{"compound": "polar tetragonal (P4mm) PbTiO3(001) slab between the (001) faces of two short-circuited platinum electrodes", "system": "17 cation planes thick, ending in PbO, fcc Pt strained to fit the film, single domain, with Ba in place of all the outermost cations at its top interface, polarized away from the top interface, planes counted from the interface that the polarization points away from", "method": "r2SCAN+rVV10", "remark": "not checked against measurements; an interface reacted", "average Bader charge of the cations in cation plane 7 [e]": 1.43, "average Bader charge of the cations in cation plane 8 [e]": 2.29, "average Bader charge of the cations in cation plane 9 [e]": 1.43, "average Bader charge of the cations in cation plane 10 [e]": 2.29, "average Bader charge of the cations in cation plane 11 [e]": 1.43, "average Bader charge of the cations in cation plane 12 [e]": 2.29}
{"compound": "m-HfO2", "system": "substitutional copper on the hafnium site, total magnetization (μB): 2 for q = -1, 1 for q = -2, metastable minimum for q = -1", "method": "HSE06", "remark": "such barriers missed their lab check, and real ones can be far lower", "classical barrier for electron capture at charge state -1 (configuration-coordinate diagram) [eV]": 1.43}